formula, theory, E − E_start [eV]
"Si: silicon with 4 Si added, in charge state +2, structure 4d1df1", PBEsol, 0.42